First-principles data

hexagonal YNb<sub>3</sub>O<sub>6</sub> (P6<sub>3</sub>22); Meep, on r2SCAN with the gap of HSE06; 365 nm extinction ratio as a wire-grid polarizer: 16.5 dB; WGP transmission T (λ = 365 nm): 74 %
NiO2 (C2/m), gap: G0W0, wavelength: 365, period: 100, width: 30, height: 150; Meep, on r2SCAN with the gap of G₀W₀@r2SCAN; 365 nm extinction ratio as a wire-grid polarizer: 36.5 dB; WGP transmission T (λ = 365 nm): 64 %
monoclinic HfZrC (C2/m); Meep, on r2SCAN; 365 nm extinction ratio as a wire-grid polarizer: 22.0 dB; WGP transmission T (λ = 365 nm): 67 %
Ti3TaFe2NiIrAs4 (P2221); Meep, on r2SCAN with the gap of HSE06; 365 nm extinction ratio as a wire-grid polarizer: 54.0 dB; WGP transmission T (λ = 365 nm): 58 %
tetragonal TiTaRe<sub>2</sub> (P4/mmm); Meep, on r2SCAN; 365 nm extinction ratio as a wire-grid polarizer: 54.4 dB; WGP transmission T (λ = 365 nm): 58 %
orthorhombic TiWGe<sub>2</sub>Si<sub>2</sub> (F222); Meep, on r2SCAN; 365 nm extinction ratio as a wire-grid polarizer: 52.8 dB; WGP transmission T (λ = 365 nm): 60 %
tetragonal Ir<sub>2</sub>B (P4<sub>2</sub>/mnm); Meep, on r2SCAN; 365 nm extinction ratio as a wire-grid polarizer: 27.2 dB; WGP transmission T (λ = 365 nm): 66 %
YZnGe (P63/mmc); Meep, on r2SCAN; 365 nm extinction ratio as a wire-grid polarizer: 30.9 dB; WGP transmission T (λ = 365 nm): 65 %
ullmannite-type IrSbSe; Meep, on r2SCAN with the gap of HSE06; 365 nm extinction ratio as a wire-grid polarizer: 53.3 dB; WGP transmission T (λ = 365 nm): 55 %
triclinic Ba<sub>3</sub>Ti<sub>3</sub>O<sub>8</sub> (P-1); Meep, on r2SCAN+U with the gap of HSE06; 365 nm extinction ratio as a wire-grid polarizer: 1.2 dB; WGP transmission T (λ = 365 nm): 92 %
orthorhombic ScCoSi<sub>3</sub> (Cmmm); Meep, on r2SCAN; 365 nm extinction ratio as a wire-grid polarizer: 35.1 dB; WGP transmission T (λ = 365 nm): 64 %
Ba2Sb3As (Pm); Meep, on r2SCAN; 365 nm extinction ratio as a wire-grid polarizer: 24.5 dB; WGP transmission T (λ = 365 nm): 66 %